[r²SCAN] Ti8W7 (P42/mnm), (221)-oriented surface: surface energy = 2.7 J/m²
[r²SCAN] LiNpSb2 (P4/nmm), (102)-oriented surface: surface energy = 0.7 J/m²
[r²SCAN] Nb2CP MAX phase, (10-12)-oriented surface: surface energy = 2.2 J/m²
[r²SCAN] pyrochlore-type La2Zr2O7, (110)-oriented surface: surface energy = 1.3 J/m²